Q: What does DFT-PBEsol give for a neutral silicon monovacancy (site 7 of 11) in Ge4Si11C (Cm) (cell size N_atoms = 32)?
A: The density of states within about 0.4 eV of the Fermi level is 0.176 states/eV per atom.

Q: What does DFT-HSE06 give for a vanadium atom occupying a titanium lattice site in Hf2NbTi2C5 (R-3m) (1 of 8 replaced)?
A: The density of states within about 0.4 eV of the Fermi level is 0.180 states/eV per atom.

Q: What does r2SCAN+D3(BJ) give for a zinc atom occupying an aluminum lattice site (next to 4 Al, 2 Nb and 6 Ti) in Ti5NbAl6 (Immm) (1 of 18 replaced)?
A: The density of states within about 0.4 eV of the Fermi level is 0.725 states/eV per atom.

Q: What does r2SCAN+rVV10 give for a nitrogen atom occupying an oxygen lattice site in CuAuO2 (P63/mmc) (1 of 16 replaced)?
A: The density of states within about 0.4 eV of the Fermi level is 0.381 states/eV per atom, the spin polarisation near the Fermi level is -3.04 %, the net spin moment of the cell is 11.9 μB and the largest spin moment on one atom is 0.907 μB.

Task: estimate the DFT-PBEsol result for a neutral La vacancy (next to 5 As and 1 Bi) in La5As4Bi (I4/mmm) (30-atom cell).
Answer: density of states within about 0.4 eV of the Fermi level 0.258 states/eV per atom

Task: estimate the DFT-PBEsol result for a neutral tantalum-on-aluminum antisite defect in TaPd6Al (P4/mmm) (cell size N_atoms = 32).
Answer: density of states within about 0.4 eV of the Fermi level 0.522 states/eV per atom

Q: What does SOGGA give for a tantalum atom occupying a niobium lattice site in Nb2Mn3Ge (R-3m) (dopant: Ta, 25%)?
A: The density of states within about 0.4 eV of the Fermi level is 1.024 states/eV per atom, the spin polarisation near the Fermi level is 44.11 %, the net spin moment of the cell is 5.636 μB and the largest spin moment on one atom is 1.076 μB.

Task: estimate the DFT-r2SCAN result for Mo substituting for Al in AlB2 (P6/mmm) (1 in 24) (remark: doubtful).
Answer: density of states within about 0.4 eV of the Fermi level 0.126 states/eV per atom